## Si(100)-(2×1), with one H on each dimer atom, band of the antisymmetric C-H stretch of CH2 bonded to C and Si (mixed with the antisymmetric C-H stretch of CH2 bonded to two C; one mode per cell) at the reacting site after the step Si-H* + Si(nPr)(OMe)3 → Si-Si(nPr)(OMe)2* + MeOH, 1.2 nm² cell
r²SCAN+rVV10 results
remark: not checked against measurements; this method's intensities are noisy on Si and Ge, and weak ones by twofold or more; the product may have lower forms
infrared intensity (per cell, field normal to the surface): 6.8 km/mol

## SiO2 (amorphous, surface OH: 4.1 nm⁻²), band of the Si-O stretch of O bonded to Hf and Si (mixed with the antisymmetric Hf-O stretch of O bonded to Hf and Si; the 3rd highest in wavenumber of 3 such; one mode per cell) at the reacting site after the step O-H* + (O)2HfCl2* → (O)3HfCl* + HCl (earlier: HfCl4 binds at O-H and loses Cl as HCl, then the grafted group loses Cl as HCl to another O-H), 1.5 nm² per periodic cell
DFT (PBEsol) results
remark: not checked against measurements; one small patch, and a learned potential made the glass; the product may have lower forms; rough, from few k-points
infrared intensity (per cell, summed over both in-plane directions): 640 km/mol